Computed values

BaCuSeF (P4/nmm, No. 129), (101)-oriented surface by r²SCAN -> surface energy 0.48 J/m2
ZrS (P4/nmm), (001) surface, slab: large by the study of adsorption in HSE06+D4 (starting from r2SCAN's structures) -> adsorption energy of H by HSE06+D4 0.09 eV
SrCuF4 (I4/mcm, No. 140), (001)-oriented surface by r2SCAN+U+rVV10 -> ionization energy 7.92 eV
Zr3InN (Cmcm, No. 63), (130)-oriented surface by r²SCAN -> adsorption energy of F by r2SCAN -2.797 eV